Crystal, Symmetry, Functional, Refractive index n (λ → ∞), ε_inf, n(589 nm), Optical birefringence (λ → ∞), Double refraction for 589 nm light, ν_d
Sr3MnBr8, C222, r2SCAN+U+rVV10 shifted to the HSE06 gap, 1.72, 2.95, 1.75, 0.018, 0.020, 34
C15H11AgCl3N5O3, "P-1, triclinic", r2SCAN+rVV10 shifted to the HSE06 gap, 1.85, 3.41, 1.91, 0.329, 0.381, 16
Tl4ScCl7, "C2/m, monoclinic", r2SCAN+rVV10 shifted to the HSE06 gap, 2.00, 4.00, 2.07, 0.080, 0.096, 21
KBa2IO6, "R-3, rhombohedral", r2SCAN shifted to the HSE06 gap, 1.81, 3.28, 1.84, 0.011, 0.012, 49